{"formula": "Li2BeF4", "sg": "Cmcm", "xc": "r²SCAN+rVV10", "remark": "without LO-TO splitting", "maximum zone-center phonon frequency (no LO-TO splitting) [cm^-1]": 885}